Formula, Case, Method, Remark, Result
gaseous BEt2Cl, name: chlorodiethylborane, PBE0-D3(BJ)//ωB97X-D3(BJ), not checked against measurements; the ion is at best metastable, electron affinity (adiabatic) -0.26 eV; VDE (anion) 0.62 eV
amorphous InGaZnO_x (In/Ga/Zn molar ratio 2/1/1), "O atom (bonded to 2 In and 1 Ga; 3.61 Å from the defect) at an O vacancy holding one H (charge +1; as H on metal; the missing O was bonded to 2 In and 1 Ga; nearest metals In at 2.1 Å, In at 2.4 Å, Zn at 2.6 Å, Ga at 2.7 Å and Zn at 3.1 Å)", HSE06 on r2SCAN geometries, such values missed their lab check; a learned potential made the glass, NQCC C_Q for ¹⁷O 6.28 MHz
hydroxylated m-ZrO2(-111) with 4.5 × 10¹⁴ bridging OH/cm², "reaction O-H* + Ru(tmm)(CO)3 → O-Ru(CO)3(tmm·H)* (Ru(tmm)(CO)3 = tricarbonyl(trimethylenemethane)ruthenium) at a full inhibitor layer of butylphosphonic acid (bound by BuPO3H2 + OH* → PC4H10O3* + H2O; 4.5 per nm²), supercell area 1.33 nm², p_gas = 10 Pa", transition-state theory on r2SCAN+rVV10, "not checked against measurements; a structure isn't fully relaxed; from a constrained structure, not a true saddle; other bonds change too; the reference layer relaxed to a lower form; with estimated vibrations", "lg(A/s⁻¹) for the forward reaction of the adsorbed reactant, T = 250 °C 13.2; log10(k/s⁻¹) from the adsorbed state at 250 °C -56.0"
gaseous AuBr3, name: gold tribromide, binary-encounter-Bethe (BEB) theory on Hartree-Fock orbitals with an ωB97M-V threshold, not checked against measurements; its ionization threshold is unsure; Hartree-Fock's electronic state may differ from DFT's, electron-impact total ionization cross section (TICS) at 10 eV 0.00406 Å²; electron-impact total ionization cross section (TICS) at 12 eV 0.546 Å²; electron-impact total ionization cross section (TICS) at 15 eV 2.90 Å²; electron-impact total ionization cross section (TICS) at 20 eV 6.76 Å²; electron-impact total ionization cross section (TICS) at 30 eV 11.7 Å²; electron-impact total ionization cross section (TICS) at 50 eV 15.5 Å²